DFT results

We ran r2SCAN on Au6PdCoMn in No. 8 and found that its bulk modulus is 150 GPa.

When Sc6As2S in C2/m is calculated with r2SCAN, the bulk modulus is 83 GPa.

We ran r2SCAN on ordered LaAl2Sn0.5Si1.5 in No. 38 and found that its bulk modulus is 73 GPa.

We ran PET-OMat-S (machine-learned potential) on NiCu3Ir4 in No. 42 and found that its bulk modulus is 228 GPa.

We ran PET-OMat-S (machine-learned potential) on Nb5Mo4Co in P4/mmm and found that its bulk modulus is 204 GPa.

When Rh3Mn2Sb in No. 164 is calculated with MACE-MPA-0 (machine-learned potential), the bulk modulus is 191 GPa.

When ordered Mg0.5Cd0.5SnO3 in No. 146 is calculated with r2SCAN, the bulk modulus is 153 GPa.

We ran PBEsol on half-Heusler CdNaAs and found that its bulk modulus is 44 GPa.

When ZnSc3N in No. 167 is calculated with PBEsol, the bulk modulus is 112 GPa.

When CoRh8 in No. 139 is calculated with MACE-MPA-0 (machine-learned potential) (remark: not the ground state), the bulk modulus is 278 GPa.

We ran PET-OMat-S (machine-learned potential) on CoIrTi4 in No. 123 and found that its bulk modulus is 156 GPa.

We ran PET-OMat-S (machine-learned potential) on Al5CrV3 in No. 44 and found that its bulk modulus is 120 GPa.

When AlPtW3Nb3 in No. 146 is calculated with PET-OMat-S (machine-learned potential), the bulk modulus is 211 GPa.

We ran PET-OMat-S (machine-learned potential) on Pt2MnZr in No. 119 and found that its bulk modulus is 146 GPa.

We ran MACE-MPA-0 (machine-learned potential) on CuAgHf2 in No. 99 and found that its bulk modulus is 127 GPa.

When Zr5Sc4 in No. 139 is calculated with PBEsol, the bulk modulus is 75 GPa.